[r2SCAN+rVV10] fluorinated Y₂O₃(111) surface of the bixbyite phase at a F coverage of 3.1 nm⁻², ligand transfer F* + SiCl2(CH3)2 → Cl* + SiFCl(CH3)2, which hands Cl to a top Y atom (originally bonded to 3 O and 3 F), cell area 1.94 nm² (remark: this method missed its lab check on barriers): E_a from the adsorbed state = 1.06 eV, ΔE_TS (relative to the separated reactants) = 0.29 eV, barrier for the reverse step, starting from the adsorbed products = 1.66 eV, maximum energy climb along the path through desorption, from any state to a later one = 1.06 eV
[r2SCAN + Boltzmann transport with a constant mean free path] La₂CuGe₆ [Amm2, #38], r2SCAN cell and atomic positions, with c > a > b (remark: not checked against measurements): orbital contribution to the transverse MR ratio (3-axis avg., B·λ = 100 T·nm) = 3.8 %, orbital contribution to the transverse MR ratio (3-axis avg., B·λ = 1000 T·nm) = 95 %, orbital contribution to the longitudinal magnetoresistance at Bλ = 100 T nm, averaged over x, y and z = 1.5 %, orbital contribution to the longitudinal magnetoresistance at Bλ = 1000 T nm, averaged over x, y and z = 19 %
[transition-state theory on PBE0-D3(BJ)] the gas-phase reaction RuCp2 + H2O → RuCp(OH) + CpH (remark: not checked against measurements; the saddle lies below the separated products; the barrier from the reactants' complex may be much higher): log10 of the pseudo-first-order rate coefficient (s⁻¹) at 200 °C under 100 Pa of the co-reactant = -19.9, log10 of the pseudo-first-order rate coefficient (s⁻¹) at 300 °C under 100 Pa of the co-reactant = -15.3, log10 of the pseudo-first-order rate coefficient (s⁻¹) at 400 °C under 100 Pa of the co-reactant = -12.4
[a mean-field microkinetic model on r2SCAN+rVV10//rev-vdW-DF2 (worse than guessing on published processes)] Ir-on-Ir(111) thermal ALD with a CpIr(CH2=CHCH=CH2) half-cycle followed by the O₂ half-cycle, doses: 10 Pa for 2 s then 100 Pa for 10 s, with 5 s purges (remark: this model missed its lab check; the model has no sink for the precursor's carbon, so any that stays limits growth): lower bound of the atomic layer deposition temperature window, scanned over 50–400 °C = 325 °C
[B2GP-PLYP-D3(BJ)//ωB97X-D3(BJ)] gas-phase dissociative electron attachment e⁻ + AcOtBu → tBu + OAc⁻, parent molecule: tert-butyl acetate (remark: not checked against measurements): thermodynamic threshold energy at 0 K = 0.48 eV
[RPBE//rev-vdW-DF2] MoCl₂(ads) on Mo(321) (remark: the same calculation in rev-vdW-DF2 missed its lab check; some starts fell apart, so it may be short-lived): reaction energy of formation from solid molybdenum, gaseous HCl and gaseous H₂ = -3.04 eV
[HSE06-D3(BJ)//r2SCAN+rVV10 with a ωB97M-V cluster correction] amorphous SiO2 with 1.4 free OH per nm², etch step (*O)3Si(OH) + H2O(g) → (*O)2Si(OH)2 + *OH (H2O breaking the Si-O back bond), at the Si that starts bonded to O at 1.62, O at 1.64, O at 1.64 and O at 1.66 Å, whose 1.66 Å bond breaks, 1.45 nm² cell (remark: not checked against measurements; one patch of a glass that a learned potential made; one site of one small amorphous model; the surface is metastable, as it has a lower form): pre-reaction adsorption energy (negative = favorable) = -1.06 eV
[rev-vdW-DF2] reaction Al(CH3CH(CH2)CH3)2(Me-amd)* → Al(CH3CH(CH2)CH3)2* + Me-amd* on Al-terminated θ-CuAl2(001), Me-amd: N,N'-dimethylacetamidinate (remark: this method puts whole depositions too far uphill): reaction energy relative to isolated adsorbed species, without coadsorbate interactions = 0.16 eV